bare cobalt(0001), reaction Ru(tmm)(CO)3 → C7H5O3Ru* + H* (by C-H scission; Ru(tmm)(CO)3 = tricarbonyl(trimethylenemethane)ruthenium) at a full inhibitor layer of 3-hexyne (bound by hexyne → C6H9* + ½ H2; 3.4 per nm²), supercell area 1.47 nm², p$_{gas}$ = 10 Pa
functional: transition-state theory on r²SCAN+rVV10
remark: not checked against measurements; assumes that the H is carried off; from a constrained structure, not a true saddle; the top may be a constrained point on the way into the layer; with estimated vibrations
log10(r$_{net}$ / s⁻¹) per site at 150 °C, competing reactions neglected: -24.4
log10(r$_{net}$ / s⁻¹) per site at 250 °C, competing reactions neglected: -20.2
log10(r$_{net}$ / s⁻¹) per site at 350 °C, competing reactions neglected: -17.3

amorphous SiO$_2$ with 4.1×10¹⁴ OH/cm², reaction O-[C3H9Si]* + Zr(NMe2)4 → O-Zr(NMe2)3* + [C3H9Si]NMe2 (Zr(NMe2)4 = tetrakis(dimethylamido)zirconium) at a full inhibitor layer of (dimethylamino)trimethylsilane (bound by SiMe3(NMe2) + H* → SiC3H9* + C2H7N; 2.8 per nm²), less one molecule per cell,, supercell area 1.45 nm², p$_{gas}$ = 10 Pa
functional: transition-state theory on HSE06-D3(BJ)//r²SCAN+rVV10
remark: not checked against measurements; one patch of a glass that a learned potential made; the slab has a lower form; with estimated vibrations
log10(r$_{net}$ / s⁻¹) per site at 150 °C, competing reactions neglected: -25.6
log10(r$_{net}$ / s⁻¹) per site at 250 °C, competing reactions neglected: -21.7
log10(r$_{net}$ / s⁻¹) per site at 350 °C, competing reactions neglected: -19.1

bare ruthenium(0001), reaction [C2H3O2]* + HfCpCl3 → Cl* + [C2H3O2]Hf(C5H5)Cl2* (HfCpCl3 = trichloro(cyclopentadienyl)hafnium) at a full inhibitor layer of acetic acid (bound by AcOH → C2H3O2* + ½ H2; 7.6 per nm²), less one molecule per cell,, supercell area 1.57 nm², p$_{gas}$ = 10 Pa
functional: transition-state theory on optB88-vdW//r²SCAN+rVV10
remark: not checked against measurements; with estimated vibrations
log10(r$_{net}$ / s⁻¹) per site at 150 °C, competing reactions neglected: -7.2
log10(r$_{net}$ / s⁻¹) per site at 250 °C, competing reactions neglected: -6.3
log10(r$_{net}$ / s⁻¹) per site at 350 °C, competing reactions neglected: -5.6

bare copper(111), reaction Hf(NEtMe)4 → C12H31HfN4* + H* (by C-H scission; Hf(NEtMe)4 = tetrakis(ethylmethylamido)hafnium) at a full inhibitor layer of acetylacetone (enol) (bound by Hacac → C5H7O2* + ½ H2; 2.7 per nm²), less one molecule per cell,, supercell area 1.48 nm², p$_{gas}$ = 10 Pa
functional: transition-state theory on optB88-vdW//r²SCAN+rVV10
remark: not checked against measurements; a product has no bond to the surface, and might desorb; assumes that the H is carried off; from a constrained structure, not a true saddle; the inhibitors move aside, over an unknown barrier; with estimated vibrations
log10(r$_{net}$ / s⁻¹) per site at 150 °C, competing reactions neglected: -0.2
log10(r$_{net}$ / s⁻¹) per site at 250 °C, competing reactions neglected: -0.9
log10(r$_{net}$ / s⁻¹) per site at 350 °C, competing reactions neglected: -1.4

amorphous HfO$_2$ with 6.7×10¹⁴ OH/cm², reaction C2H5S* → C2H4 + S* + H* at a full inhibitor layer of ethanethiol (bound by EtSH + OH* → C2H5S* + H2O; 3.3 per nm²), simulation cell cross-section 1.19 nm²
functional: transition-state theory on optB88-vdW//r²SCAN+rVV10
remark: r2SCAN+rVV10 missed its lab check on layers' densities and losses; one patch of a glass that a learned potential made; the reference surface relaxed to a lower form; with estimated vibrations
log10(r$_{net}$ / s⁻¹) per site at 150 °C, competing reactions neglected: -9.2
log10(r$_{net}$ / s⁻¹) per site at 250 °C, competing reactions neglected: -5.1
log10(r$_{net}$ / s⁻¹) per site at 350 °C, competing reactions neglected: -2.2
log10(r$_{net}$ / s⁻¹) per site at 450 °C, competing reactions neglected: -0.2

amorphous TiO$_2$ with 4.1×10¹⁴ OH/cm², reaction O-H* + HfCl4 → O-HfCl3* + HCl at a full inhibitor layer of acetylacetone (enol) (bound by Hacac + OH* → C5H7O2* + H2O; 2.0 per nm²), supercell area 1.46 nm², p$_{gas}$ = 10 Pa
functional: transition-state theory on ωB97M-V//r²SCAN+rVV10
remark: not checked against measurements; one patch of a glass that a learned potential made; with estimated vibrations
log10(r$_{net}$ / s⁻¹) per site at 150 °C, competing reactions neglected: 2.8
log10(r$_{net}$ / s⁻¹) per site at 250 °C, competing reactions neglected: 4.0
log10(r$_{net}$ / s⁻¹) per site at 350 °C, competing reactions neglected: 4.1

clean TiN(100) surface, reaction [C4H9O3P]H* + RuO4 → [C4H9O3P]ORuO2(OH)* at a full inhibitor layer of butylphosphonic acid (bound by BuPO3H2 → PC4H10O3* + ½ H2; 5.6 per nm²), supercell area 1.78 nm², p$_{gas}$ = 10 Pa
functional: transition-state theory on r²SCAN+rVV10
remark: not checked against measurements; an unconfirmed saddle; its electronic state is in doubt; the adsorbed precursor is ionized, so this holds only at about one per cell; with estimated vibrations
log10(r$_{net}$ / s⁻¹) per site at 150 °C, competing reactions neglected: -7.7
log10(r$_{net}$ / s⁻¹) per site at 250 °C, competing reactions neglected: -6.4
log10(r$_{net}$ / s⁻¹) per site at 350 °C, competing reactions neglected: -5.4

amorphous Al$_2$O$_3$ with 7.2×10¹⁴ OH/cm², reaction O-H* + MoCp2H2 → O-MoH2(C5H5)* + CpH (MoCp2H2 = bis(cyclopentadienyl)dihydridomolybdenum) at a full inhibitor layer of bis(dimethylamino)dimethylsilane (bound by SiMe2(NMe2)2 + H* → SiC4H12N* + C2H7N; 1.8 per nm²), less one molecule per cell,, supercell area 1.11 nm², p$_{gas}$ = 10 Pa
functional: transition-state theory on HSE06-D3(BJ)//r²SCAN+rVV10
remark: not checked against measurements; one patch of a glass that a learned potential made; the slab has a lower form; with estimated vibrations
log10(r$_{net}$ / s⁻¹) per site at 150 °C, competing reactions neglected: -14.1
log10(r$_{net}$ / s⁻¹) per site at 250 °C, competing reactions neglected: -11.0
log10(r$_{net}$ / s⁻¹) per site at 350 °C, competing reactions neglected: -9.5

amorphous Si$_3$N$_4$ film surface with NH$_2$ and NH site densities of 4.3 and 4.3 nm⁻², respectively, reaction N-H* + HfCl4 → N-HfCl3* + HCl at a full inhibitor layer of butylamine (bound by BuNH2 → C4H11N*; 1.7 per nm²), less one molecule per cell,, supercell area 1.16 nm², p$_{gas}$ = 10 Pa
functional: transition-state theory on optB88-vdW//r²SCAN+rVV10
remark: not checked against measurements; from a constrained structure, not a true saddle; its edge-sharing tetrahedra may be unusually reactive; one patch of a glass that a learned potential made; the products lie above the transition state; the slab has a lower form; with estimated vibrations
log10(r$_{net}$ / s⁻¹) per site at 150 °C, competing reactions neglected: -3.8
log10(r$_{net}$ / s⁻¹) per site at 250 °C, competing reactions neglected: 0.1
log10(r$_{net}$ / s⁻¹) per site at 350 °C, competing reactions neglected: 2.7

Mo native oxide, modeled as a-MoO$_3$ with 4.1 OH/nm², reaction Hacac → acac* + H* (by O-H scission; Hacac = acetylacetone (enol)), supercell area 1.46 nm², p$_{gas}$ = 10 Pa
functional: transition-state theory on rev-vdW-DF2//r²SCAN+rVV10
remark: this method missed its lab check on sticking probabilities; a structure isn't fully relaxed; one patch of a glass that a learned potential made; the product can fall back, so it assumes a further step that takes 1 s; the product is barely a minimum; with estimated vibrations
log10(r$_{net}$ / s⁻¹) per site at 150 °C, competing reactions neglected: -9.6
log10(r$_{net}$ / s⁻¹) per site at 250 °C, competing reactions neglected: -10.6
log10(r$_{net}$ / s⁻¹) per site at 350 °C, competing reactions neglected: -11.2
log10(r$_{net}$ / s⁻¹) per site at 450 °C, competing reactions neglected: -11.6

bare tungsten(110), reaction HfCp(OMe)3 → Hf(C5H5)(OMe)2* + OMe* (HfCp(OMe)3 = (cyclopentadienyl)trimethoxohafnium) at a full inhibitor layer of acetylacetone (enol) (bound by Hacac → C5H7O2* + ½ H2; 2.7 per nm²), supercell area 1.48 nm², p$_{gas}$ = 10 Pa
functional: transition-state theory on optB88-vdW//r²SCAN+rVV10
remark: not checked against measurements; the product can fall back, so it assumes a further step that takes 1 s; with estimated vibrations
log10(r$_{net}$ / s⁻¹) per site at 150 °C, competing reactions neglected: -27.8
log10(r$_{net}$ / s⁻¹) per site at 250 °C, competing reactions neglected: -23.9
log10(r$_{net}$ / s⁻¹) per site at 350 °C, competing reactions neglected: -22.8

bare molybdenum(110), reaction Hf(MeCp)2Me(OMe) → Hf(MeCp)2(OMe)* + Me* (Hf(MeCp)2Me(OMe) = methoxo(methyl)bis(methylcyclopentadienyl)hafnium), supercell area 1.12 nm², p$_{gas}$ = 10 Pa
functional: transition-state theory on rev-vdW-DF2//r²SCAN+rVV10
remark: this method missed its lab check on sticking probabilities; crowded by its periodic images; the adsorbed molecule has a nearly broken bond; with estimated vibrations
log10(r$_{net}$ / s⁻¹) per site at 150 °C, competing reactions neglected: 1.2
log10(r$_{net}$ / s⁻¹) per site at 250 °C, competing reactions neglected: 3.3
log10(r$_{net}$ / s⁻¹) per site at 350 °C, competing reactions neglected: 4.0
log10(r$_{net}$ / s⁻¹) per site at 450 °C, competing reactions neglected: 4.0

amorphous Ta$_2$O$_5$ with 4.7×10¹⁴ OH/cm², reaction HfCp(NMe2)3 → Hf(C5H5)(NMe2)2* + NMe2* (HfCp(NMe2)3 = (cyclopentadienyl)tris(dimethylamido)hafnium), supercell area 1.27 nm², p$_{gas}$ = 10 Pa
functional: transition-state theory on optB88-vdW//r²SCAN+rVV10
remark: r2SCAN+rVV10 missed its lab check on sticking probabilities; one patch of a glass that a learned potential made; the product can fall back, so it assumes a further step that takes 1 s; the slab has a lower form; with estimated vibrations
log10(r$_{net}$ / s⁻¹) per site at 150 °C, competing reactions neglected: 1.9
log10(r$_{net}$ / s⁻¹) per site at 250 °C, competing reactions neglected: 1.3
log10(r$_{net}$ / s⁻¹) per site at 350 °C, competing reactions neglected: -1.5
log10(r$_{net}$ / s⁻¹) per site at 450 °C, competing reactions neglected: -3.7

m-ZrO$_2$($\bar{1}$11) hydroxylated with 4.5 bridging OH nm⁻², reaction O-H* + MoO2Cl2 → O-MoO2Cl* + HCl at a full inhibitor layer of butanethiol (bound by BuSH + OH* → C4H9S* + H2O; 3.0 per nm²), supercell area 1.33 nm², p$_{gas}$ = 10 Pa
functional: transition-state theory on rev-vdW-DF2//r²SCAN+rVV10
remark: not checked against measurements; from a constrained structure, not a true saddle; the products lie above the transition state; the separated products may be too high; with estimated vibrations
log10(r$_{net}$ / s⁻¹) per site at 400 °C, competing reactions neglected: 3.3

bare Ta(110), reaction aniline → NHPh* + H* (by N-H scission), 1.23 nm² cell, gas at 10 Pa
functional: transition-state theory on r²SCAN+rVV10
remark: this method missed its lab check on sticking probabilities; with estimated vibrations
log10(r$_{net}$ / s⁻¹) per site at 150 °C, competing reactions neglected: 4.4
log10(r$_{net}$ / s⁻¹) per site at 250 °C, competing reactions neglected: 4.4
log10(r$_{net}$ / s⁻¹) per site at 350 °C, competing reactions neglected: 4.3
log10(r$_{net}$ / s⁻¹) per site at 450 °C, competing reactions neglected: 4.3